DFT results

Crystal; Case; Method; Remark; Local s spin magnetization inside the PAW sphere [electrons]; α minus β p-electron population in the atom's PAW sphere [electrons]; d contribution to the atomic spin moment inside the PAW sphere [electrons]
low-density a-InGaZnO4 model with ρ = 5.53 g·cm⁻³; "Zn atom (neighbours O at 1.94, 1.99, 2.02 and 2.07 Å; H at 1.67 Å; nearest metal Ga at 2.91 Å; 1.67 Å from the defect) at interstitial H (charge 0; as H on metal; nearest metals Zn at 1.7 Å, Zn at 1.7 Å, Ga at 3.0 Å, Zn at 3.3 Å and In at 3.4 Å)"; r²SCAN; "a learned potential made the glass; the structure isn't a minimum in HSE06; this form is never the stable one in HSE06"; -0.001; 0.010; 0.078